| formula | theory | remark | result |
|---|---|---|---|
| Pt(111)–HfO$_{2}$(210) (polar orthorhombic hafnia type) interface | r²SCAN+rVV10 | this method failed a lab check: a work of adhesion's change between two substrates | W$_{sep}$ 1.57 J m-2; W$_{adh}$ (upper limit 2 × metal surface energy) 1.57 J m-2; angle of contact 104 degrees |
| face-centered cubic Pt(110)/monoclinic Lu$_{2}$SiO$_{5}$(11-1) interface | r²SCAN+rVV10 | - | minimum distance across the interface d$_{min}$ 2.03 Å; interfacial dipole 1.38 eV |
| Pm-3m KMgF3(100) on P63/mmc MoS2(0001) | r²SCAN+rVV10 | - | W$_{sep}$ 0.36 J m-2; minimum distance across the interface d$_{min}$ 2.88 Å; interfacial dipole 0.29 eV |
| hexagonal Sr(0001)/B1 MgO(100) interface | r²SCAN+rVV10 | this method failed a lab check: work of separation | W$_{sep}$ 0.32 J m-2 |
| R-3m PdCoO2(01-12) on C2/c V2Se9(110) | r²SCAN+rVV10 | - | minimum distance across the interface d$_{min}$ 1.93 Å; interfacial dipole 0.05 eV |
| P21/m PbTi3O7(100) on Cmcm Ta3N5(001) | r²SCAN+rVV10 with HSE06 band edges | - | hole barrier from the film into the substrate -1.85 eV; electron barrier from the substrate into the film -0.80 eV |
| NbSn$_{2}$ deposited on 6H-SiC(0001) | r²SCAN with HSE06 band edges | this method failed its lab check | barrier height Φ$_{Bn}$ 0.38 eV; barrier height Φ$_{Bp}$ 2.53 eV |
| Cu(001) on Ni2Si(100) (Co2Si structure) | r²SCAN+rVV10 | - | W$_{sep}$ 3.22 J m-2; W$_{adh}$ (upper limit 2 × metal surface energy) 3.22 J m-2; angle of contact 53 degrees; interlayer distance at the interface 1.45 Å |